With GGA-PBEsol, we obtain for Ti2ZrHfO8 in Cm a ZrTiO4–HfTiO4 mixing energy (C2/m endmembers as reference) of 0.075 meV atom⁻¹.